Computed values

Formula  Symmetry  Method  Remark  Result
ordered Sn0.75Ge0.25Te  R3m, rhombohedral  r2SCAN+rVV10  -  average volume per atom 31.2 Å^3/atom
Cu2Al2O5  Pna21  r2SCAN+U  -  compression modulus 202 GPa
SrLaInS4  Pnma, orthorhombic  derived from HSE06, and from the study of doping limits (r2SCAN+rVV10, against HSE06's band edges)  -  width of the Fermi-level window between the doping limits 0.71 eV
(100) Er2RhSi3 surface  C2221, orthorhombic  r2SCAN+rVV10  -  γ_surf 1.56 J/m^2
Ta8Nb8PbSe7  P4mm, tetragonal  r2SCAN+rVV10  -  rigidity modulus 54 GPa; elastic modulus (E) 134 GPa
(010) Sr2Ta2O7 surface  Cmcm, orthorhombic  r2SCAN meta-GGA  -  E_vac − E_VBM 6.74 eV
Sr3Yb2As3  P63/mcm, hexagonal  r2SCAN+rVV10  the magnetic order is undecided  net magnetization 0.12 μB per atom
(105) Ba2Ag6As5 surface  I4/mmm, tetragonal  r2SCAN meta-GGA  -  γ_surf 0.57 J/m^2